DFT results

According to HSE06, W_i in zinc-blende GaAs in F-43m, cubic (charge +1, spin 1/2, about C3v symmetry, nucleus: Ga with 4 As at 2.44 to 2.48 Å, 4.68 Å from the atom with the most spin, mean of 6 alike) (remark: the isotropic part lacks core polarization) has a gallium-69 hyperfine parameter along the principal axis of weakest coupling of -12.4 MHz, an intermediate-magnitude principal value of the ⁶⁹Ga hyperfine tensor of -12.6 MHz and a principal value of A(⁶⁹Ga) with the greatest magnitude of -14.3 MHz. According to ωB97M-V//r2SCAN+rVV10, the etch reaction 1/2 Y2O3(s) + 3 Hacnac(g) → Y(acnac)3(g) + 1.5 H2O(g) (acnac = 4-iminopent-2-en-2-olate) of bulk Y2O3 in Ia-3 (remark: only r2SCAN+rVV10 has a lab check's verdict) has an overall reaction energy, normalized per atom removed of 0.72 eV. At the PBEsol on HSE06 geometries level, Sn on C's site next to a vacancy of C in C in Fd-3m (charge +1, spin 1/2, about C2h symmetry, nucleus: C with 4 C at 1.51 to 1.55 Å, 1.51 Å from the atom with the most spin, mean of 2 alike) (remark: not a gapped ground state in this method) shows an A_iso(¹³C) of -5.22 MHz, a dipolar ¹³C hyperfine coupling constant T (A∥ = a_iso + 2T) of 0.72 MHz and a spin density integrated over the atom's Voronoi cell of 0.003 electrons. According to HSE06 ΔSCF on r2SCAN+rVV10 geometries, a C atom (bonded to H and 2 C, and to Ge of the surface) of intact adsorbed Pt(MeCp)Me3 on pristine p(2×2)-reconstructed Ge(100) with buckled dimers (coverage 0.78 per nm²) (remark: not checked against measurements; partly dissociated, with a bond stretched by over 18%; at best metastable, as a reacted form is lower) has a core-level C 1s binding-energy shift (relative to C bonded to H, 2 C and Pt in gaseous Pt(MeCp)Me3, 1.41, 1.43 and 2.33 Å from its heavy neighbours) of -1.12 eV. According to r²SCAN, the Zr_Si–S_O complex in low quartz (SiO2) (net spin 0 μB at charge +2 and 1 μB at charge +1, in a metastable form at charge +1) (remark: it has rearranged away from the named sites) has an offset ΔQ of the potential energy curve minima for charge states +2 and +1 of 12.11 amu^½ Å and a largest shift in atomic position between the relaxed +2 and +1 charge states of 1.10 Å. According to PBEsol on r2SCAN geometries, an additional potassium atom in the amorphous Ta40W35Si25 matrix (relaxed from the largest voids, mean over sites) (remark: the same calculation in r2SCAN missed its lab check; a learned potential made the glass; single hops understate the barrier to diffusion) has a migration barrier of the lowest-energy single hop, relative to its starting site of 1.80 eV and a solution energy at the transition state of the lowest-barrier hop (bulk K reference) of 7.55 eV. At the HSE06 on r2SCAN geometries level, an O atom (bonded to 1 Ga and 3 Zn; 3.11 Å from the defect) at an O vacancy holding one H (charge +1; as H on metal; the missing O was bonded to 1 Ga and 3 Zn; nearest metals Zn at 1.7 Å, Zn at 2.1 Å, Zn at 2.2 Å, Ga at 3.0 Å and Zn at 3.4 Å) in amorphous Ga-Zn oxide (Ga:Zn = 1:5) (remark: such values missed their lab check; a learned potential made the glass) shows a C_Q (e²qQ/h) of ¹⁷O of 2.26 MHz. According to r2SCAN+rVV10, a surface Ga atom (bonded to H and 3 N; 0.1 Å above the adsorbate-free surface's top heavy atom) beside reacted GeH4 (split into GeH3 (on N) and H (on Ga)) on bare (10-10) face of GaN (coverage 1.01 per nm²) (remark: other products may be lower) has a Ga–H bond length of 1.56 Å, a minimum Ga–N bond length of 1.96 Å and a d_max(Ga–N) of 2.01 Å.